Computed values

HfBi₄ (P4/mcc) by r2SCAN+rVV10 → V/N 30.3 A^3/atom
Fe₇Ir (P4/mmm) by r2SCAN → density of states at the Fermi level with spin-orbit coupling 0.61 per eV per atom, SOC-corrected cohesive energy 4.92 eV/atom